Simulation summary

ZrOsSi (Pnma), holes by HSE06 + SOC → highest power factor over relaxation time (with a coefficient of at least 100 microvolt per K, 300 K) 4.0 ×10¹⁰ W/(m K² s), highest power factor over relaxation time (with a coefficient of at least 100 microvolt per K, 600 K) 27 ×10¹⁰ W/(m K² s)
Rb2AgAsS4 (P-1), CB electrons by HSE06 + SOC → Seebeck coefficient at 300 K (doping 1e+18 per cm³) -423 μV/K, Seebeck coefficient at 300 K (doping 1e+19 per cm³) -233 μV/K, Seebeck coefficient at 300 K (doping 1e+20 per cm³) -96 μV/K, Seebeck coefficient at 300 K (doping 1e+21 per cm³) -37 μV/K